Simulation summary

Formula & Symmetry & Case & Theory & Remark & Result \\
\hline
encounter complex for gas-phase conversion of Rh(CH2CHCH2)(CO)2 and In(CH3)3 into Rh(CH3)(CO)2 and In(CH2CHCH2)(CH3)2 by ligand exchange & - & multiplicity = 1 & ωB97X-D3(BJ) & - & rhodium–carbon distance for the bond that the reaction cleaves 2.16 Å; Mayer bond order (MBO) of the Rh–C bond cleaved during the reaction 1.67; indium–carbon distance for the bond that the reaction cleaves 2.17 Å; Mayer bond order (MBO) of the In–C bond cleaved during the reaction 1.04; distance between the Rh and C atoms that become bonded in the reaction 3.74 Å; Mayer bond order of the new Rh–C bond made by the reaction 0.00 \\
tetragonal (P4mm) PbZr0.5Ti0.5O3(001) sandwiched between short-circuited Al(001) electrodes & - & 16 cation planes thick, ending in (Zr,Ti)O2 below and PbO above, ordered alloy, fcc Al strained to fit the film, abrupt single-domain model, polarized away from the top interface & RPBE on r2SCAN+rVV10 geometries & the same calculation in HSE06 missed its lab check & electron barrier height for polarization directed away from the interface 1.09 eV; electron barrier height for polarization directed toward the interface 0.51 eV; p-type SBH (polarization away from the interface) 1.40 eV; depth of the valence-band maximum below the electrode Fermi level (P toward the interface) 1.99 eV \\
rock salt ZnO with Na on 25% of the cation sites and In on 25% of the cation sites & - & stress-free, one quasi-random Zn24Na12In12O48 cell & LDA & not checked against measurements & a-axis lattice parameter 4.393 Å \\
Si–H hydrolysis step for Si(SiH3)F2-H in water, facilitated by NH3 (silicon cluster model) & - & 3 additional explicit H₂O, etchant at 1 mol L⁻¹, associative reaction path & DLPNO-CCSD(T)/CBS//B3LYP-D4 plus ωB97M-V/SMD solvation & this method missed its lab check & Δ‡G at 25 °C (greatest increase from the reactants or any preceding local minimum) 61.3 kJ/mol; log₁₀(k_TST/s⁻¹) per bond (25 °C, [etchant] = 1 M) 2.1 \\
CHCOH/Ir(100) adsorption system & - & - & rev-vdW-DF2 & this method missed its lab check on binding energies & harmonic ΔG_ads at 200 °C, 10 Pa -2.98 eV; harmonic ΔG_ads at 300 °C, 10 Pa -2.69 eV; harmonic ΔG_ads at 400 °C, 10 Pa -2.41 eV \\
reaction SiH3CH3* → SiH2CH3* + H* on Si-terminated TaSi2(10-12) precovered with 7.9 CH3O per nm² & - & simulation cell of 1.53 nm² in the surface plane & RPBE//rev-vdW-DF2 & the surface itself rearranges; the layer rearranges into a lower form than its reference; an adsorbed state may be short-lived; it may split as it lands; the layer has a lower arrangement that the search missed; counts from the reactant's rearranged layer; the top may be too high, as its layer is in a higher form than the reactant's; the search may have missed a lower arrangement of the layer; may include a further rebuilding of the surface; the barrier may be far too high, as the top wasn't joined to the reactant; no saddle, as the path falls straight to the products; the reactant is unbound in this method, so this means little & maximum energy along the proposed reaction path, relative to the adsorbed reactant 1.53 eV \\
tetragonal PbTiO3 & - & beryllium replacing titanium, growth conditions chosen to minimise the dopant's formation energy, chemical potentials of -4.85 eV (Be) and -8.05 eV (Ti) referenced to the elements & r2SCAN with HSE06 band edges & not checked against measurements & formation energy E_f of the defect with charge 0 for a Fermi level at the top of the valence band 3.04 eV; formation energy E_f of the defect with charge -2 for a Fermi level at the top of the valence band 3.93 eV; E_form (EF at midgap) 0.88 eV \\
CH3C(CH2)CH2* → CH3C(CH)CH2* + H* step on the (001) face of Al/Cu-terminated η2-CuAl, indexed with b < c < a & - & - & optB88-vdW//rev-vdW-DF2 & the same calculation in rev-vdW-DF2 missed its lab check & activation barrier relative to the adsorbed reactant 1.29 eV \\
cubic InAl3P4 & P-43m & bismuth replacing aluminum, atomically ordered alloy & r²SCAN & - & Bader charge of the Bi atom in charge state +2 0.82 e; Bader charge of the Bi atom in charge state +1 0.84 e; Bader charge of the Bi atom in charge state 0 0.86 e \\
amorphous Al2O3 surface with OH at an areal density of 7.2 nm⁻² & - & surface Al atom (bonded to 4 O, and to N of the adsorbate; 1.8 Å below the adsorbate-free surface's top heavy atom) beside intact adsorbed Hf(NEtMe)4, coverage = 0.45/nm2 & r2SCAN ΔSCF on r2SCAN+rVV10 geometries & its lab check passed, but had no case like this; one small patch, and a learned potential made the glass; the surface is metastable, as it has a lower form; its calibration, in a metal, may not carry over; at best metastable, as a reacted form is lower & Al 2p3/2 core-level binding energy (CLBE, from the surface's pre-adsorption vacuum level, aligned to one measured peak) 79.42 eV \\
aqueous conversion of [In(C3H4N2)3(H2O)3]³⁺ (octahedral, singlet, ligand bound by 3 ring N, protonated at ring N ×3) to [In(C3H4N2)3(H2O)2]³⁺ (trigonal bipyramidal, singlet, ligand bound by 3 ring N, protonated at ring N ×3) & - & balanced by liquid water; ligand, in any protonation state: imidazole & PBE0-D3(BJ)/SMD//B3LYP-D4 with no outer waters & not checked against measurements & standard free energy change ΔG° at 25 °C 14.0 kJ/mol \\
amorphous In-Zn oxide (In:Zn = 1:2) & - & Zn atom (bonded to 4 O; 3.23 Å from the defect) at interstitial H (charge -1; as a hydroxyl; nearest metals Zn at 2.5 Å, Zn at 2.5 Å, In at 2.7 Å, In at 2.9 Å and Zn at 3.0 Å) & HSE06 on r2SCAN geometries & such values missed their lab check; a learned potential made the glass; it may ionize in a larger cell; metals trap two of the electrons, and in HSE06 such forms are almost never as stable as charge +1; includes a lasting rearrangement of the glass & ⁶⁷Zn quadrupole coupling constant (C_Q) -32.3 MHz \\
amorphous Si3N4 with 4.3 F and 4.3 NH per nm² & - & etch step (*N)3SiF + CF4(g) → (*N)2SiF2 + *N(CF3) (CF4 breaking the Si-N back bond), at the Si that starts bonded to F at 1.58, N at 1.73, N at 1.77 and N at 1.80 Å, whose 1.73 Å bond breaks, 1.16 nm² cell & r2SCAN+rVV10 & one patch of a glass that a learned potential made; one site of one small amorphous model; the surface is metastable, as it has a lower form & slab valence band maximum (VBM) including surface states, relative to vacuum, before reaction -6.24 eV; pre-reaction lowest unoccupied energy level of the slab with respect to vacuum -2.20 eV \\
amorphous In-Ga-Zn oxide (In:Ga:Zn = 1:4:1) & - & O atom (neighbours Ga at 1.80 Å (which has 4 O), Ga at 1.81 Å (4 O), Ga at 2.00 Å (4 O); 2.34 Å from the defect) at interstitial H (charge -1; as H on metal; nearest metals Ga at 1.6 Å, Zn at 1.8 Å, Ga at 2.8 Å, Ga at 2.9 Å and Ga at 3.0 Å) & r2SCAN ΔSCF & not checked against measurements; a learned potential made the glass; usually not the lowest form at this charge; without the cell's charged background, about 0.2 eV higher per unit of positive charge & core-electron binding energy shift ΔCEBE of O 1s from the O mean in the defect-free film -0.14 eV \\
orthorhombic MoN & Pnma & V_Mo–F complex, F in a Mo vacancy surrounded by 2 Mo and 3 N, N host atoms displaced from ideal sites, vacancy creation included, F supplied from F2 gas, removed Mo to pure Mo & PBEsol on rescaled r2SCAN geometries & not checked against measurements; the defect's cell may have distorted, which slightly raises its energy & solution energy without ZPE correction 1.18 eV; solution energy including r2SCAN zero-point energy 1.22 eV \\
the second transition state in the aqueous cleavage of the Sn-O bond of Sn(OH)3-OSn(OH)3 (a cluster model of SnO2) by HF2⁻ & - & 6 further explicit waters, etchant at 1 mol/L, a path on which the metal first binds the new group; at this point: Sn-F forms & B3LYP-D4/C-PCM & - & length of the Sn–O bond to the leaving group 2.105 Å; absolute value of the imaginary frequency 90 cm^-1; forming Sn–F bond distance 3.029 Å; entering group–reaction centre–leaving group angle 84 ° \\
α-quartz SiO2(0001) with 9.7 F per nm² & - & etch step (*O)2SiF2 + H(g) → (*O)SiHF2 + *O• (H• breaking the Si-O back bond, from the Si side), 1.44 nm² cell & transition-state theory on HSE06-D3(BJ)//r2SCAN+rVV10 & this method missed its lab check on barriers; a lower path may exist; semilocal DFT tends to lower or remove radicals' barriers & decadic logarithm of the barrier-crossing frequency per vacant site in s⁻¹ from the gas at 1 Torr and 25 °C -38.0; decadic logarithm of the barrier-crossing frequency per vacant site in s⁻¹ from the gas at 1 Torr and 250 °C -19.3; decadic logarithm of the barrier-crossing frequency per vacant site in s⁻¹ from the gas at 1 Torr and 600 °C -9.4 \\
4H-SiC & - & silver replacing silicon, 4H polytype, charge +1, spin 1, on the hexagonal site of Si, about C1 symmetry, nucleus: C with 4 Si at 1.87 to 1.89 Å, 2.9 Å from the atom with the most spin & HSE06 & - & carbon-13 contact hyperfine coupling 7.57 MHz; axial component b of the carbon-13 hyperfine tensor (A∥ = a + 2b) 2.39 MHz; integrated spin magnetization in the atom's Voronoi volume 0.042 electrons; l = 0 projected spin population in the atom's PAW sphere 0.003 electrons; p contribution to the site's PAW-sphere spin magnetisation 0.025 electrons \\
GaN(10-10) + 12.2 H/nm² (adsorbed on the bare surface) & - & reaction 1/2 H2(g) → H(surface), lateral cell area of 0.99 nm² & RPBE//r2SCAN+rVV10 & not checked against measurements & mean energy of reaction for building up this coverage from zero -0.76 eV; interval-averaged reaction energy (coverage from 8.1/nm² to the current coverage) -0.70 eV \\
reaction Rh(C2H4)2(Cp)* → Rh(cyclo[CCHCHCHCH])(C2H4)2* + H* on Rh(211) precovered with 11.2 H per nm² & - & simulation cell of 1.78 nm² in the surface plane & optB88-vdW//rev-vdW-DF2 & the same calculation in rev-vdW-DF2 missed its lab check on clean surfaces' barriers; the clean surface was searched harder than the layer; the clean surface's value is doubtful & ΔΔE_TS (covered − clean, each vs. gas phase) 1.06 eV \\
monoclinic Ga2O3 & - & antimony replacing gallium, Ga site surrounded by 6 O atoms averaging 2.00 Å away, m_tot(q = +2) = 0 μB, m_tot(q = +1) = 1 μB & r²SCAN & one charge is never the lowest (negative U); from an extrapolated curve; such barriers missed their lab check, and real ones can be far lower & classical electron trapping barrier from configuration-coordinate potential energy curves, defect charge +2 before capture 0.13 eV; Marcus barrier height for electron trapping at the defect with charge +2 0.16 eV \\
hydroxylated m-HfO2(-111) with 2.3 terminal and 2.3 bridging OH per nm² & - & reaction O-H* + GaMe3 → O-GaMe2* + CH4 (first ligand exchange), periodic cell with a 1.31 nm² cross section & transition-state theory on RPBE//r2SCAN+rVV10 & r2SCAN+rVV10 missed its lab check on barriers; other bonds change too & log10 of the number of barrier crossings per second per free site from the gas at 1 Torr and 200 °C -6.7; log10 of the number of barrier crossings per second per free site from the gas at 1 Torr and 300 °C -5.5; log10 of the number of barrier crossings per second per free site from the gas at 1 Torr and 400 °C -4.6 \\
O vacancy near the o-Hf0.5Zr0.5O2(100)/a-Al2O3 interface & - & o-Hf0.5Zr0.5O2, 2.1 Å from interface 1, 2×Hf + 1×Zr coordination & HSE06 & one site in one model; this method missed its lab check & optical (+2 → +1) transition level above the o-Hf0.5Zr0.5O2 VBM 5.28 eV; lattice relaxation energy following the vertical +2 → +1 transition 1.17 eV; optical (+1 → +2) transition level above the o-Hf0.5Zr0.5O2 VBM 2.85 eV; lattice relaxation energy following the vertical +1 → +2 transition 1.26 eV; offset ΔQ of the potential energy minima in the configuration coordinate diagram, +2/+1 3.6 amu^½ Å \\
non-crystalline Ga-Zn oxide of metal composition Ga:Zn = 1:1 & - & O atom (bonded to 1 Ga and 2 Zn; 2.37 Å from the defect) at an O vacancy (charge +2; the missing O was bonded to 2 Ga and 2 Zn; nearest metals Ga at 1.8 Å, Ga at 2.0 Å, Zn at 2.1 Å, Zn at 2.6 Å and Zn at 3.4 Å) & HSE06 on r2SCAN geometries & such values missed their lab check; a learned potential made the glass & ¹⁷O quadrupolar coupling constant C_Q 5.16 MHz \\
4H-SiC (P63mc) with Cd on 6.25% of the C sites (3.0×10²¹ cm⁻³) & - & periodic array of neutral dopants, site beside 4 Si (hexagonal), at the undoped r2SCAN lattice, site symmetry 3m, no spin-orbit coupling & LAK on r2SCAN geometries & not checked against measurements; the structure may be peculiar to so small a cell; another form is close in energy, and other methods may prefer it & computed doped-supercell band gap (filled to empty bands, sampled k-points) 0.176 eV \\
zinc-doped tetragonal Hf0.5Zr0.5O2 (space group P42/nmc) with Zn on 3.12% of its cation sites and compensating vacancies on 1.56% of its O sites & - & coherent with the (111) plane of the polar phase at 0% biaxial strain, in its own most stable orientation, one SQS supercell (Zr16Hf15ZnO63) & LDA & the same calculation in r2SCAN+rVV10 missed its lab check & energy above the polar Pca2_1 film 21.0 meV per formula unit \\
monoclinic ZrO2, space group P21/c, with Mg on 6.25% and W on 6.25% of cation sites & - & stress-free, Zr28Mg2W2O64 SQS supercell, one configuration & r2SCAN+rVV10 & - & Bader charge of Mg (average) 1.77 e; Bader charge of Zr (average) 2.68 e; Bader charge of W (average) 3.14 e; Bader charge of O (average) -1.33 e \\
ferroelectric o-phase (Pca21) Hf0.5Zr0.5O2 (001) layer between two grounded N-terminated TiN (111) contacts & - & 8 cation planes thick, ordered alloy, rock-salt TiN strained to fit the film, abrupt single-domain model, polarization counted from cubic fluorite, with 1 O removed for each outermost cation at its top interface, polarized away from the top interface & r2SCAN+rVV10 & not checked against measurements & out-of-plane polarization at the film center normalized to the bulk value 134 % \\
Ru(dmpd)2 adsorbed on Ru(0001) precovered with 1.3 dmpd per nm² & - & 1.59 nm² cell, dmpd: 2,4-dimethylpentadienyl & rev-vdW-DF2 & this method missed its lab check on clean surfaces & adsorption energy E_ads (negative = bound) -0.99 eV; ΔΔE_ads vs. clean surface (positive = weaker binding) 0.46 eV \\
In-Ga-Zn oxide (amorphous, 1:2:1 metal atomic ratio) & - & Ga atom (bonded to 4 O; 3.21 Å from the defect) at an O vacancy (charge +2; the missing O was bonded to 1 In, 1 Ga and 1 Zn; nearest metals Zn at 2.5 Å, In at 2.8 Å, Ga at 2.9 Å, Ga at 3.2 Å and Zn at 3.3 Å) & HSE06 on r2SCAN geometries & such values missed their lab check; a learned potential made the glass & C_Q(⁷¹Ga) 13.2 MHz \\
non-crystalline In-Ga oxide of metal composition In:Ga = 1:5 & - & O atom (neighbours Ga at 1.83 Å (which has 4 O), Ga at 1.89 Å (4 O), Ga at 2.14 Å (5 O); 1.45 Å from the defect) at an O vacancy (charge +2; the missing O was bonded to 1 In and 2 Ga; nearest metals Ga at 1.7 Å, Ga at 2.3 Å, In at 2.5 Å, Ga at 3.0 Å and Ga at 3.2 Å) & r²SCAN & such values missed their lab check; a learned potential made the glass & ¹⁷O quadrupolar coupling constant C_Q 5.85 MHz; η (EFG) 0.76 \\
clean aluminum (111) surface & - & ordered monolayer of the amine C6H7N (R-NH2 → RNH2*, R = phenyl), grafting density 4.15 molecules/nm², 2 per simulation cell & r2SCAN+rVV10 on rev-vdW-DF2 geometries & not checked against measurements & work function of the bare surface 4.15 eV \\